{"formula": "w-aluminum nitride", "case": "platinum on the aluminum site, charge -1, spin 1, about Cs symmetry, nucleus: Al with 4 N at 1.89 to 1.90 Å, 4.95 Å from the atom with the most spin", "xc": "r2SCAN on HSE06 geometries", "²⁷Al nuclear quadrupole coupling constant (NQCC) [MHz]": 1.34, "Voronoi spin population of the atom [electrons]": 0.007}
{"formula": "hafnon (hafnium silicate)", "case": "complex of fluorine on the oxygen site and fluorine on the oxygen site, charge +1, spin 1/2, about C2 symmetry, nucleus: Hf with 8 O at 2.11 to 2.27 Å, 3.66 Å from the atom with the most spin, mean of 2 alike", "xc": "DD-PBE0 on HSE06 geometries", "remark": "this charge is never the stable one", "Voronoi spin population of the atom [electrons]": 0.005}